Within WC, the (11-20) face of CNbTi (R3m) (film 7.7 angstroms in thickness) (remark: doubtful: it includes the strain energy of another functional's geometry) is found to have a surface energy γ of 3.2 J/m².

Within r2SCAN+rVV10, the (001) face of Cu4Ni4Pd (I4/mmm) (film 5.3 angstroms in thickness) (remark: doubtful: it includes the strain energy of another functional's geometry) is found to have a surface energy γ of 2.4 J/m².

Within LDA, the neutral Au interstitial (Au(i)) in rock-salt indium arsenide (Fm-3m) (supercell size: 32 atoms, chemical potential limit: As-rich) (remark: doubtful: it includes the strain energy of another functional's geometry) is found to have an E_f of -0.2 eV.

BeCuGaS4Zn (I-4) was studied in r²SCAN, where its Debye characteristic temperature from elastic data equals 424.9 K.